DFT results

formula & case & theory & remark & in-plane IR intensity per cell (x + y) [km/mol] \\
\hline
(101) surface of α-cristobalite SiO$_{2}$ with 4.9 Q³ silanols/nm² & band of the rock of CH3 bonded to Si (the lower in wavenumber of 2 such; one mode per cell) at the reacting site after the step O-H* + SiMe3(NEt2) → O-SiMe2(NEt2)* + CH4, 1.6 nm² cell & DFT-PBEsol & not checked against measurements; the product may have lower forms; rough, from few k-points & 13 \\